Co1 Ni2 Sn4 in R3̄m / DFT (r2SCAN) / EFG tensor eigenvalue Vzz for Co 1.80 ×10²¹ V/m² / EFG asymmetry parameter η at the Co site 0.85 / magnitude of e²qQ/h at the Co site 18.2 MHz / highest NQR transition frequency for Co 3.60 MHz / EFG tensor eigenvalue Vzz for Ni -1.21 ×10²¹ V/m² / EFG asymmetry parameter η at the Ni site 0.51